{"compound": "trigonal Al2AsP", "space_group": "P3m1", "system": "+3% equibiaxial strain in (10-10)", "method": "SevenNet-0 (machine-learned potential)", "remark": "without LO-TO splitting", "highest Γ-point phonon frequency [cm-1]": 367}